1. pristine Rh(111), surface Rh atom (bonded to 9 Rh, and to O of the adsorbate; 0.1 Å above the adsorbate-free surface's top heavy atom; one of 3 alike) beside reacted N2O (split into N2 (on Rh) and O (on Rh)), θ = 1.01 nm⁻²: PBEsol ΔSCF on r2SCAN+rVV10 geometries (remark: other products may be lower) core-level Rh 3d5/2 binding energy (from the Fermi level, calibrated to one measured line) 307.08 eV, core-level Rh 3d5/2 binding-energy shift (relative to the substrate's own line) -0.14 eV